Task: estimate the r2SCAN+rVV10 result for a supported Mn_5 cluster on the θ-TaN(0001) surface with a complete NH layer in the next N positions (unreacted on the surface) (remark: this method missed its lab check; rests on an intact structure that is metastable against reacting with the surface; the program warned about an electronic state; the slab's magnetism may be an artefact; an idealized termination; the flat form isn't level).
Answer: E(heaped or upright) − E(flat-lying) 1.52 eV